- hexagonal La2O3(0001) hydroxylated to 10.0 OH groups/nm², C atom (in C2H6In; bonded to 3 H and In; one of 2 alike) of the adsorbed product of the step O-H* + InMe3 → O-InMe2* + CH4, 0.83 nm⁻² coverage: r²SCAN ΔSCF on r²SCAN+rVV10 geometries (remark: its lab check passed, but had no case like this; one of several forms of this termination; the surface is metastable, as it has a lower form; the product may have lower forms; a little less sure, as it converged slowly) C 1s core ionization energy (relative to the vacuum level of the surface with no adsorbate, calibrated using one experimental peak) 288.00 eV
- bare amorphous HfO2, C atom (in C5H7O2; bonded to O and 2 C; one of 2 alike) of reacted acetylacetone (enol) (split into C5H7O2 (on Hf) and H (on O)), coverage 0.84 per nm²: r²SCAN ΔSCF on r²SCAN+rVV10 geometries (remark: its lab check passed, but had no case like this; one small patch, and a learned potential made the glass; other products may be lower; less sure, as electrons probably drifted into a level that the hole pulls down) C 1s core ionization energy (relative to the vacuum level of the surface with no adsorbate, calibrated using one experimental peak) 293.02 eV
- bare Rh(111), C atom (bonded to H, 2 C and Co, and to Rh of the surface) of intact adsorbed CoCp2, coverage 1.01 per nm²: PBEsol ΔSCF on r²SCAN+rVV10 geometries (remark: its lab check passed, but had no case like this; partly dissociated, with a bond stretched by over 18%; includes a rearrangement of the slab) EB(C 1s) (EF = 0, calibrated to one experimental line) 284.48 eV
- pristine tungsten (110) substrate, C atom (bonded to H, O and C, and to 2 W of the surface) of intact adsorbed butanal, 0.88 nm⁻² coverage: RPBE ΔSCF on r²SCAN+rVV10 geometries (remark: its lab check passed, but had no case like this) EB(C 1s) (EF = 0, calibrated to one experimental line) 285.77 eV
- Cl–Si(111) (one Si–Cl bond per top-layer atom), C atom (in CH3; bonded to 3 H, and to Si of the surface) of reacted AlMe2(OiPr) (split into C4H10AlClO (with Cl from the slab, with no bond to the surface) and CH3 (on Si)), 0.87 nm⁻² coverage: r²SCAN ΔSCF on r²SCAN+rVV10 geometries (remark: its lab check passed, but had no case like this; other products may be lower) C 1s core ionization energy (relative to the vacuum level of the surface with no adsorbate, calibrated using one experimental peak) 288.94 eV
- clean GaN(10-10), C atom (bonded to 3 H and C) of intact adsorbed Pt(MeCp)Me3, 1.01 nm⁻² coverage: r²SCAN ΔSCF on r²SCAN+rVV10 geometries (remark: its lab check passed, but had no case like this; partly dissociated, with a bond stretched by over 18%; at best metastable, as a reacted form is lower) C 1s core ionization energy (relative to the vacuum level of the surface with no adsorbate, calibrated using one experimental peak) 290.10 eV
- pristine platinum (111) substrate, C atom (in C2H4; bonded to 2 H and C, and to Pt of the surface; one of 2 alike) of the adsorbed product of the step Et* → CH2=CH2* + H* (earlier: Et is adsorbed alone), 0.94 nm⁻² coverage: r²SCAN ΔSCF on r²SCAN+rVV10 geometries (remark: the program warned about the relaxation's electronic state; the product may have lower forms) EB(C 1s) (EF = 0, calibrated to one experimental line) 283.30 eV
- clean wurtzite ZnO(10-10), C atom (in C3H9Si; bonded to 3 H and Si; C-Si 1.88 Å) of reacted SiMe3Cl (split into C3H9Si (on O) and Cl (on Zn)), 0.75 nm⁻² coverage: PBEsol ΔSCF on r²SCAN+rVV10 geometries (remark: its lab check passed, but had no case like this; other products may be lower) C 1s core ionization energy (relative to the vacuum level of the surface with no adsorbate, calibrated using one experimental peak) 289.35 eV
- amorphous Al2O3 with 7.2 OH groups/nm², C atom (in a molecule with no bond to the surface; bonded to H, 2 C and Ru; one of 10 alike) of intact adsorbed RuCp2, 0.90 nm⁻² coverage: HSE06 ΔSCF on r²SCAN+rVV10 geometries (remark: its lab check passed, but had no case like this; one small patch, and a learned potential made the glass; the surface is metastable, as it has a lower form) C 1s core ionization energy (relative to the vacuum level of the surface with no adsorbate, calibrated using one experimental peak) 289.49 eV
- clean AlN(10-10), C atom (in C6H18N3Ti; bonded to 3 H and N; C-N 1.46 Å) of the adsorbed product of the step Ti(NMe2)4 → Ti(NMe2)3* + NMe2*, 1.08 nm⁻² coverage: r²SCAN ΔSCF on r²SCAN+rVV10 geometries (remark: its lab check passed, but had no case like this; the product may have lower forms) C 1s core ionization energy (relative to the vacuum level of the surface with no adsorbate, calibrated using one experimental peak) 290.27 eV
- amorphous SiO2 bearing 4.1 fluorine atoms per square nanometer, C atom (bonded to 2 N, and to Si of the surface) of intact adsorbed 1,3-dimethylimidazol-2-ylidene, 0.69 nm⁻² coverage: PBEsol ΔSCF on r²SCAN+rVV10 geometries (remark: its lab check passed, but had no case like this; one small patch, and a learned potential made the glass; the surface is metastable, as it has a lower form) C 1s core ionization energy (relative to the vacuum level of the surface with no adsorbate, calibrated using one experimental peak) 292.29 eV
- β-Si3N4 (0001) with surface densities of 6.0 nm⁻² for NH2 and 6.0 nm⁻² for NH, C atom (in C4H13N2Si; bonded to 2 H, N and C; one of 2 alike) of the adsorbed product of the step N-SiH2(NEt2)* + NH2 → N-SiH(NH2)(NEt2)* + H (earlier: SiH2(NEt2)2 binds at N-H and loses NEt2 as HNEt2), 0.67 nm⁻² coverage: r²SCAN ΔSCF on r²SCAN+rVV10 geometries (remark: its lab check passed, but had no case like this; the product may have lower forms) C 1s core ionization energy (relative to the vacuum level of the surface with no adsorbate, calibrated using one experimental peak) 289.95 eV
- pristine cobalt (0001) substrate, C atom (bonded to H, C and N; one of 2 alike) of intact adsorbed 1,3-dimethylimidazol-2-ylidene, 1.19 nm⁻² coverage: PBEsol ΔSCF on r²SCAN+rVV10 geometries (remark: its lab check passed, but had no case like this; the hole is probably overscreened in this small cell; a charge-transfer final state, so the main line may lie higher) EB(C 1s) (EF = 0, calibrated to one experimental line) 285.90 eV
- Si0.5Ge0.5(100)-(2×1), with one H on each dimer atom, C atom (in C4H9O; bonded to O and 3 C) of reacted tBuOH (split into C4H9O (on Si) and H (on Ge)), coverage 0.82 per nm²: PBEsol ΔSCF on r²SCAN+rVV10 geometries (remark: one random arrangement of the alloy; other products may be lower) C 1s core ionization energy (relative to the vacuum level of the surface with no adsorbate, calibrated using one experimental peak) 291.39 eV
- Ir(111), with a quarter layer of O in fcc hollows (2×2), C atom (in C7H9; bonded to 3 C) of the adsorbed product of the step Ru(EtCp)2 → Ru(EtCp)* + EtCp*, coverage 0.98 per nm²: r²SCAN ΔSCF on r²SCAN+rVV10 geometries (remark: its lab check passed, but had no case like this; the product may have lower forms) EB(C 1s) (EF = 0, calibrated to one experimental line) 283.53 eV
- hydroxylated (001) surface of anatase TiO2 with 4.7 terminal OH groups per nm², C atom (in CH3O3S; bonded to 3 H and S) of reacted MeSO3H (split into CH3O3S (on Ti) and H (on O)), 0.78 nm⁻² coverage: HSE06 ΔSCF on r²SCAN+rVV10 geometries (remark: its lab check passed, but had no case like this; the real surface's full reconstruction is left out; other products may be lower) C 1s core ionization energy (relative to the vacuum level of the surface with no adsorbate, calibrated using one experimental peak) 291.75 eV
- adsorbate-free cubic-phase TaN(100) with structural distortion, C atom (bonded to O and W; one of 4 alike) of intact adsorbed W(CO)6, 0.65 nm⁻² coverage: PBEsol ΔSCF on r²SCAN+rVV10 geometries (remark: its lab check passed, but had no case like this; the thin slab distorts; the surface is metastable, as it has a lower form; a lower magnetic state wasn't used; the slab is probably too thin, so it may be 0.4 eV off) EB(C 1s) (EF = 0, calibrated to one experimental line) 286.20 eV
- clean (010) surface of β-Ga2O3, C atom (bonded to H and 2 C; one of 5 alike) of intact adsorbed aniline, 0.73 nm⁻² coverage: r²SCAN ΔSCF on r²SCAN+rVV10 geometries (remark: its lab check passed, but had no case like this; the surface is metastable, as it has a lower form) C 1s core ionization energy (relative to the vacuum level of the surface with no adsorbate, calibrated using one experimental peak) 290.99 eV
- clean InP(110), C atom (bonded to 3 H and N; one of 4 alike) of intact adsorbed SiMe2(NMe2)2, 0.68 nm⁻² coverage: HSE06 ΔSCF on r²SCAN+rVV10 geometries (remark: its lab check passed, but had no case like this) C 1s core ionization energy (relative to the vacuum level of the surface with no adsorbate, calibrated using one experimental peak) 290.88 eV
- bare Cu(111), C atom (bonded to 2 H and C, and to 3 Cu of the surface) of intact adsorbed C2H5, coverage 1.14 per nm²: RPBE ΔSCF on r²SCAN+rVV10 geometries EB(C 1s) (EF = 0, calibrated to one experimental line) 283.78 eV
- Ru(0001) fully covered with fcc-site H, C atom (in C8H22N2Si; bonded to 3 C and N; C-C 1.52 to 1.53 Å, C-N 1.54 Å) of reacted SiH2(NHtBu)2 (turned into C8H23N2Si (with H from the slab, on Ru)), 0.63 nm⁻² coverage: RPBE ΔSCF on r²SCAN+rVV10 geometries (remark: its lab check passed, but had no case like this; other products may be lower; the hole is probably overscreened in this small cell; a charge-transfer final state, so the main line may lie higher) EB(C 1s) (EF = 0, calibrated to one experimental line) 287.23 eV
- clean In0.5Ga0.5As(110), C atom (bonded to 2 H, C and S) of intact adsorbed EtSH, 0.69 nm⁻² coverage: r²SCAN ΔSCF on r²SCAN+rVV10 geometries (remark: its lab check passed, but had no case like this; the alloy is an ordered stand-in) C 1s core ionization energy (relative to the vacuum level of the surface with no adsorbate, calibrated using one experimental peak) 290.54 eV
- clean GaAs(110), C atom (bonded to H, 2 C and Hf; one of 5 alike) of intact adsorbed HfCp(NMe2)3, 0.74 nm⁻² coverage: r²SCAN ΔSCF on r²SCAN+rVV10 geometries (remark: its lab check passed, but had no case like this) C 1s core ionization energy (relative to the vacuum level of the surface with no adsorbate, calibrated using one experimental peak) 289.91 eV
- amorphous InGaZnO4 with 6.9 OH groups/nm², C atom (in C3H10NOSn; bonded to 3 H and Sn) of the adsorbed product of the step O-SnMe(NMe2)2* + H2O → O-SnMe(NMe2)(OH)* + HNMe2 (earlier: SnMe(NMe2)3 binds at O-H and loses NMe2 as HNMe2), 0.86 nm⁻² coverage: PBEsol ΔSCF on r²SCAN+rVV10 geometries (remark: its lab check passed, but had no case like this; one small patch, and a learned potential made the glass; the surface is metastable, as it has a lower form; the product may have lower forms) C 1s core ionization energy (relative to the vacuum level of the surface with no adsorbate, calibrated using one experimental peak) 289.69 eV